Simulation summary

Task: estimate the DFT (r2SCAN) result for MgNi3B2 (P6_222, No. 180).
Answer: formation energy -0.4 eV per atom

Q: What does r2SCAN+rVV10 give for the (011) surface of Rh4GeSbAs2 (Pm)?
A: The surface energy is 1.3 J/m².

Task: estimate the the study of a defect (r2SCAN+rVV10, against HSE06's band edges) result for interstitial H in NbTe2I2 (P-1, No. 2).
Answer: defect's formation energy in mid-gap, under the growth that favours it 1.63 eV and formation energy of interstitial H⁺ at the valence-band top 1.45 eV

Task: estimate the DFT (r2SCAN) result for YRhWO6 (Pna21).
Answer: density 7.42 g/cm³, energy above competing phases 4 meV/atom and cohesive energy 6.27 eV/atom

Task: estimate the DFT (r2SCAN) result for Hf4CN3 (Pm-3m, No. 221).
Answer: shear modulus 188 GPa and Young's modulus 460 GPa

Q: What does DFT (r2SCAN) give for NdYBI8 (C2) (remark: 4f moments left out)?
A: The net magnetic moment is 0.0 μB per atom.

Task: estimate the r2SCAN+rVV10 result for AgGa(CO3)2 (R-3, No. 148).
Answer: formation energy -1.4 eV per atom

Task: estimate the DFT (r2SCAN) result for Ni2RuW3O12 (Cmm2, No. 35).
Answer: density 8.30 g/cm³, energy above competing phases 116 meV/atom, cohesive energy 5.91 eV/atom and states at Fermi level 0.08 per eV per atom

Task: estimate the DFT (r2SCAN) result for RbScF4 (Pmmn, No. 59).
Answer: formation energy -3.9 eV per atom

Task: estimate the DFT (r2SCAN) result for MgPtAu4Sc2O8 (C2/m, No. 12).
Answer: density 9.56 g/cm³, energy above competing phases 22 meV/atom and cohesive energy 4.98 eV/atom

Task: estimate the DFT (r2SCAN) result for a dilute Cu solute in Zr2TaC3 (P-3m1, No. 164).
Answer: heat of solution of Cu 1.91 eV, heat of solution of Cu at saturation 1.91 eV, change of volume by one atom of Cu 9.1 Å³ and excess of the heat at saturation over that from the element 0.00 eV

Q: What does r2SCAN+rVV10 give for Sr2XeF8 (P4/mnc)?
A: The calculated band gap is 1.2 eV.